LAK on r2SCAN geometries run on heavily La-doped In2O3 (Ia-3) with 1.56% substitution on the In sublattice (4.8×10²⁰ cm⁻³), uncharged dopants in a regular array, each next to 6 oxygen atoms, r2SCAN lattice as before doping, point symmetry 2 at the dopant, SOC ignored (remark: not checked against measurements; another form is close in energy, and other methods may prefer it) finished: shift of the valence band edge on doping (aligned at the host's cores) = -0.009 eV, spectral weight kept by the valence band edge = 98 %, share of the valence band edge on La = 1.3 %, shift of the conduction band edge on doping (aligned at the host's cores) = 0.057 eV, spectral weight kept by the conduction band edge = 97 %, share of the conduction band edge on La = 0.1 %
TASK on r2SCAN geometries run on F-43m SiGe containing 3.7×10²⁰ cm⁻³ of O_Si defects (1.56% of Si sites), chemically ordered alloy, ordered neutral dopants, lattice constants fixed at pristine r2SCAN values, dopant site symmetry 3m, SOC neglected (remark: not checked against measurements; another form is close in energy, and other methods may prefer it) finished: shift of the valence band edge on doping (aligned at the host's cores) = -0.054 eV, spectral weight kept by the valence band edge = 90 %, share of the valence band edge on O = 0.9 %, shift of the conduction band edge on doping (aligned at the host's cores) = 0.052 eV, spectral weight kept by the conduction band edge = 91 %, share of the conduction band edge on O = 0.6 %